DFT (PBEsol) predicts that In3GaAl3P7 (space group R3m) has a calculated band-gap energy of 1.0 eV.
DFT (PBEsol) predicts that La2Au (space group P-3m1) has a volume per atom of 31 Å³ per atom.
optB88-vdW predicts that In2GaBSb4 (space group Pmm2) has a density of states within about 0.4 eV of the Fermi energy of 0.103 states/eV per atom.
DFT (PBEsol) predicts that Ba3SrSn8 intermetallic (space group Pmn2_1) has an average distance between Sr and its 9 nearest neighbours of 3.503 Å.
vdW-DF3-opt2 gives NbAl3 (space group Pm-3m) a density of states within about 0.2 eV of the Fermi energy of 0.560 states/eV per atom and an average electron speed at the Fermi level of 5.251 10⁵ m/s.
PET-OMAD-S (machine-learned potential) gives NbTa2Mo5 intermetallic (space group I4/mmm) a single-crystal elastic constant C44 of 54.91 GPa, a ν_H of 0.357, a longitudinal sound speed in the polycrystalline material of 5.150 km s⁻¹, a polycrystalline transverse sound velocity of 2.429 km s⁻¹ and a Debye temperature from elastic constants of 322.6 K.
DFT (PBEsol) predicts that PtAgCu2 intermetallic (space group P4mm) has a frequency of the lowest Γ-point optical mode (negative values denote imaginary frequencies) of 100.8 cm⁻¹.
DFT (PBEsol) predicts that KMgP (potassium magnesium phosphide) (space group P4/nmm) has an E_form of -0.7 eV atom⁻¹.